Computed values

According to DFT (r2SCAN), LaAl2 (I41/amd) has a bulk modulus B_0 of 65 GPa. In experiments on LaAl2 (Fd-3m), the bulk modulus is 69 GPa.